[PBEsol ΔSCF on r2SCAN+rVV10 geometries] AlN(0001), with three F for every four top Al atoms, surface Al atom (bonded to 3 N and F; 1.8 Å below the adsorbate-free surface's top heavy atom) beside intact adsorbed CO, coverage 1.00 per nm² (remark: its lab check passed, but had no case like this; the slab has an unscreened polarization field; the slab's own field lowers the top's lines by roughly 0.55 eV against the substrate's; a bond of the surface opens): core-level Al 2p3/2 binding-energy shift (relative to the substrate's own line) = 0.99 eV
[r2SCAN ΔSCF on r2SCAN+rVV10 geometries] hydroxylated α-Al2O3(0001), with 15.3 bridging OH per nm², Al atom (in CH2Al; bonded to C, and to 3 O of the surface) of the adsorbed product of the step O-AlMe2* → O-Al(CH2)* + CH4 (earlier: AlMe3 monomer binds at O-H and loses Me as CH4), coverage 0.73 per nm² (remark: its lab check passed, but had no case like this; the product may have lower forms): core-level Al 2p3/2 binding-energy shift (relative to the substrate's own line) = -0.86 eV, initial-state part of the Al 2p3/2 shift (relative to the substrate's own line) = -0.94 eV, final-state (screening) part of the Al 2p3/2 shift (relative to the substrate's own line) = 0.08 eV